Computed values

gaseous Mo(CO)2⁺, sextet, cation of: dicarbonylmolybdenum / r2SCAN-D4//ωB97X-D3(BJ) (remark: the doublet is spin-contaminated, so the true gap may differ much) / electronic energy difference, doublet minus sextet 0.35 eV
CCHCHCHCHC on the (10-15) surface of ruthenium / RPBE//rev-vdW-DF2 (remark: the same calculation in rev-vdW-DF2 missed its lab check) / formation energy relative to CH4(g) and H2(g) 6.57 eV
the reaction AlBr* → Al* + Br* on W(110) / harmonic transition-state theory on RPBE//rev-vdW-DF2 (remark: an earlier saddle may be higher) / log₁₀ of the forward rate constant kf (s⁻¹) at 200 °C 5.4 / log₁₀ of the forward rate constant kf (s⁻¹) at 300 °C 6.6 / log₁₀ of the forward rate constant kf (s⁻¹) at 400 °C 7.4 / log10 of the reverse rate coefficient in s⁻¹ per surface site at 300 °C, for unit coverages of the reacting species 7.6 / log10 of the reaction probability per gas-surface collision at 300 °C 0.0
germanium (100) surface in the 2×1 reconstruction with one hydrogen atom at each end of every dimer, etch step (*Ge)2(*GeH)GeH + H2O(g) + H2O(g) → (*Ge)(*GeH)GeH(OH) + *GeH + H2O(g) (H2O breaking the Ge-Ge back bond, with a second H2O as the proton's relay), 1.28 nm² cell / r2SCAN+rVV10 (remark: its k-points omit Γ, so the gap may be too wide) / HOMO level of the slab before the etch step (E_vac = 0) -4.93 eV / E_LUMO − E_vac of the slab before reaction -3.54 eV / highest occupied energy level of the slab relative to vacuum after the reaction step and removal of any gaseous product -5.25 eV
amorphous indium gallium zinc oxide with an atomic ratio of In:Ga:Zn = 2:2:1, Ga atom (bonded to 4 O; 3.69 Å from the defect) at interstitial H (charge -1; as H on metal; nearest metals Zn at 1.8 Å, In at 1.8 Å, Ga at 2.5 Å, Ga at 3.1 Å and In at 3.2 Å) / DFT (r2SCAN) (remark: such values missed their lab check; a learned potential made the glass; usually not the lowest form at this charge) / gallium-71 quadrupolar coupling C_Q -7.5 MHz / asymmetry ηQ of the quadrupole coupling tensor 0.32
half-Heusler BiCuMg (space group F-43m, No. 216), r2SCAN structure / HSE06 + Boltzmann transport with a constant mean free path (remark: the same calculation in r2SCAN missed its lab check) / ordinary Hall coefficient R0 in the weak-field limit at 295 K (negative for electron-like carriers) 1.50 ×10⁻¹⁰ m³/C
adsorbed SiI2 on Si-terminated CoSi2(111) / detailed balance with unit sticking on rev-vdW-DF2 (remark: this method missed its lab check on binding energies) / base-10 logarithm of the desorption rate constant in s⁻¹ at 200 °C -7.7 / base-10 logarithm of the desorption rate constant in s⁻¹ at 300 °C -3.4 / base-10 logarithm of the desorption rate constant in s⁻¹ at 400 °C -0.3
α-cristobalite SiO2 (101) with silanol number αOH = 4.9 nm⁻² (single silanols), N atom (in C3H9AlNO; bonded to 2 H and Al; accepting an H bond from O) of the adsorbed product of the step O-AlMe(OiPr)* + NH3 → O-Al(NH2)(OiPr)* + CH4 (earlier: AlMe2(OiPr) monomer binds at O-H and loses Me as CH4), coverage 0.61 per nm² / r2SCAN ΔSCF on r2SCAN+rVV10 geometries (remark: not checked against measurements; the product may have lower forms) / N 1s BE shift from N with 3 bonded H neighbors in NH3 vapor -1.51 eV / initial-state contribution to the nitrogen 1s chemical shift from nitrogen with 3 bonded hydrogen neighbours in NH3 vapour 0.28 eV / final-state relaxation contribution to the N 1s chemical shift from nitrogen bonded to 3 hydrogen atoms in the free NH3 molecule -1.79 eV
CuH⁺ + H + 2e⁻ channel in electron ionization of gaseous CuH2 / PBE0-D3(BJ)//ωB97X-D3(BJ) (remark: not checked against measurements) / thermodynamic threshold (T = 0 K) 10.69 eV
α-Si3N4 (space group P31c), Hf on Si's site, on the 6c site with 4 N neighbours at a mean 1.74 Å / G0W0@r2SCAN + r2SCAN relaxation energies (remark: spin-orbit coupling matters here, and is left out; less sure for a partly filled d or f shell; the host's gap may be too narrow; not converged with the cell's size; not checked against measurements) / E(0/-1) - E_VBM 5.66 eV
gas-phase dissociative electron attachment e⁻ + Al(OEt)3 → Al(OEt)2 + OEt⁻ / r2SCAN-D4//ωB97X-D3(BJ) (remark: not checked against measurements) / thermodynamic threshold (T = 0 K) 3.08 eV
H scission step SiH3OC(CH3)(CHC(CH3)(O))* → SiH2OC(CH3)(CHC(CH3)(O))* + H* on the (110) facet of Mo / RPBE//rev-vdW-DF2 (remark: a lower, chelated state may have been missed; it probably has a faster way to split) / ETS − EIS, with the adsorbed reactant as initial state 0.05 eV
Au2Si2Sr (space group I4/mmm, No. 139), r2SCAN structure / r2SCAN + spin-orbit coupling + Boltzmann transport with a constant mean free path (remark: not checked against measurements) / transverse ordinary magnetoresistance Δρ/ρ0 (three-axis mean, B × mean free path = 100 T·nm) 0.69 % / transverse ordinary magnetoresistance Δρ/ρ0 (three-axis mean, B × mean free path = 1000 T·nm) 25 % / orbital Δρ∥/ρ0 averaged over three axes at Bℓ = 100 T·nm 0.21 % / orbital Δρ∥/ρ0 averaged over three axes at Bℓ = 1000 T·nm 9.3 %
clean TiN(100) slab versus an a-Si3N4 slab with mixed termination (4.3 NH2 + 4.3 NH per nm²), initial uptake of RuO4 after the inhibitor acetylacetone (enol) (100 Pa; a full layer wherever it stays), precursor at 10 Pa / transition-state theory on rev-vdW-DF2//r2SCAN+rVV10 (no better than guessing on published processes) (remark: this method missed its lab check on sticking probabilities; first steps on ideal surfaces, not a film's selectivity; one patch of a glass that a learned potential made; the limits are for a further step that takes 1 s or no time; the slab has a lower form; this approach missed its lab check on selectivity; uptake on TiN(100) is rough) / lower-bound estimate of the decadic logarithm of the uptake-rate ratio of TiN(100) to Si3N4 at 150 °C 7.6 / lower-bound estimate of the decadic logarithm of the uptake-rate ratio of TiN(100) to Si3N4 at 250 °C 6.8 / lower-bound estimate of the decadic logarithm of the uptake-rate ratio of TiN(100) to Si3N4 at 350 °C 5.4 / upper limit of the common logarithm of the ratio of the uptake rate on the (100) surface of TiN to that on Si3N4 at 150 °C 9.5 / upper limit of the common logarithm of the ratio of the uptake rate on the (100) surface of TiN to that on Si3N4 at 250 °C 9.0 / upper limit of the common logarithm of the ratio of the uptake rate on the (100) surface of TiN to that on Si3N4 at 350 °C 7.7
layered hexagonal (held flat) AlN with Er on 4.17% of the cation sites, stress-free, one quasi-random Al46Er2N48 cell / DFT (r2SCAN) (remark: not checked against measurements) / a-axis length 3.321 Å / c-axis lattice parameter 4.193 Å
Ta (space group Im-3m), jump of one solute Zn atom into a neighboring Ta vacancy, 2.86 Å jump with fractional vector 0.5, 0.5, 0.5 / RPBE (remark: not checked against measurements) / energy barrier Eb 0.51 eV
gaseous In(allyl), name: (allyl)indium / ωB97X-D3(BJ) (remark: a structure keeps a stray imaginary mode) / stockholder (Hirshfeld) charge on In 0.28 e / Hirshfeld charge of the allyl group -0.28 e
the reactant complex of the gas-phase reaction HfCpCl3 + Si(OH)(OSiH3)3 → HfCp(OH)Cl2 + SiCl(OSiH3)3, singlet; second reactant: a molecular model of a lone silanol; surface modeled: silica / ωB97X-D3(BJ) / hafnium–chlorine distance for the bond that the reaction cleaves 2.43 Å / Mayer bond order for the hafnium–chlorine bond that undergoes cleavage in the reaction 0.87 / silicon–oxygen distance for the bond that the reaction cleaves 1.68 Å / Mayer bond order for the silicon–oxygen bond that undergoes cleavage in the reaction 1.00 / Hf-O internuclear distance for the bond formed in going from reactants to products 2.30 Å / MBO(Hf–O) for the bond formed during the reaction 0.37
reaction AlH2(Me-amd)* → AlH(Me-amd)* + H* on Cu(111), Me-amd: N,N'-dimethylacetamidinate / harmonic transition-state theory on RPBE//rev-vdW-DF2 (remark: no saddle, as the path falls straight to the products; a reactant or product has no intact minimum) / log10 of the reverse rate coefficient in s⁻¹ per surface site at 300 °C, for unit coverages of the reacting species 8.9
CCCCC(a) → CCC(a) + C2(a), CoSi(100), Co/Si termination / r2SCAN+rVV10//rev-vdW-DF2 (remark: not checked against measurements; the slab's lower magnetic state isn't used) / energy of reaction with all species adsorbed separately -0.32 eV
gas-phase dissociative ionization e⁻ + GaMe2(hfac) → GaMe(hfac)⁺ + CH3 + 2 e⁻, hfac: hexafluoroacetylacetonato / r2SCAN-D4//ωB97X-D3(BJ) (remark: not checked against measurements) / thermodynamic threshold (T = 0 K) 9.54 eV
Si2Ti (space group Fddd, No. 70), B interstitial (B_i), most stable site, B next to 4 Si and 2 Ti, B taken from B2H6 with release of H2 / PBEsol on rescaled r2SCAN geometries (remark: not checked against measurements) / heat of solution without zero-point correction 0.67 eV / energy of dissolution (r2SCAN ZPVE included) 0.34 eV
amorphous InGaZnO4 quenched at 3 K/ps, Ga atom (bonded to 4 O; 3.69 Å from the defect) at an O vacancy holding one H (charge +1; as H on metal; the missing O was bonded to 1 Ga and 2 Zn; nearest metals Ga at 1.5 Å, Zn at 2.0 Å, Zn at 2.6 Å, Ga at 2.9 Å and Ga at 2.9 Å) / DFT (r2SCAN) (remark: not checked against measurements; a learned potential made the glass; includes a lasting rearrangement of the glass; without the cell's charged background, about 0.2 eV higher per unit of positive charge; with the core hole its sign may differ) / initial-state Ga 1s core-level shift (CLS) from the mean Ga binding energy in the defect-free film -0.09 eV / defect-induced initial-state shift in the Ga 1s binding energy of the same atom -0.03 eV
POF3 on the (211) surface of rhodium / detailed balance with unit sticking on r2SCAN+rVV10//rev-vdW-DF2 (remark: the same calculation in rev-vdW-DF2 missed its lab check on binding energies; some starts fell apart, so it may be short-lived; the slab's lower magnetic state isn't used) / base-10 logarithm of the desorption rate constant in s⁻¹ at 200 °C 6.0 / base-10 logarithm of the desorption rate constant in s⁻¹ at 300 °C 7.8 / base-10 logarithm of the desorption rate constant in s⁻¹ at 400 °C 9.1